First-principles data

[WC] Lu2MoO6 in I-42m, (101)-oriented surface, 15.4 Å thick film: ionization energy = 6.4 eV
[r2SCAN+SOC] lanthanum platinum bismuthide (LaPtBi) in P6_3mc: density of states within about 0.2 eV of the Fermi level = 0.218 states/eV per atom
[PBEsol] fergusonite lanthanum niobate, Ag at the Nb position (Ag_Nb), on 1 of 4 sublattice sites: substitution energy = 12.5 eV
[r2SCAN+rVV10] CsMnVCl6 in P312, (11-20)-oriented surface, 12.6 Å thick film (remark: doubtful: it includes the strain energy of another functional's geometry): surface energy = 0.2 J/m2
[PET-OMat-S (machine-learned potential)] Ba4Sn3TeS12 in Pm: volume = 27 Å³/atom
[HISS+SOC] BaYPt2P2 in P-3m1: density of states within about 0.4 eV of the Fermi level = 0.196 states/eV per atom
[PET-OMat-S (machine-learned potential)] Ni4Cu4AlIn5 in Amm2: volume = 15 Å³/atom
[r2SCAN] Ti3IrCo2 in P-3m1: net moment = 0.4 μB/atom
[AM05] GeSi5C5Sn in Pm: density of states within about 0.4 eV of the Fermi level = 0.082 states/eV per atom
[SG4] ordered Hf2.5Zr0.5O in C2: volume = 17 Å³/atom
[r2SCAN] CdHgS2 in Pmc21, As substituting for S (site 2 of 2), 1 in 16: substitution energy = 2.0 eV
[DD-r2SCANH] Y3Sc4N7 in Immm: computed widest gap near the Fermi level = 0.997 eV, computed gap between filled and empty levels = 0.997 eV